Crystal  Symmetry  Method  Hull distance [meV atom⁻¹]  Density [g/cm3]
MnPdBr$_6$ (manganese palladium bromide)  No. 12  r2SCAN+U+rVV10  71  4.99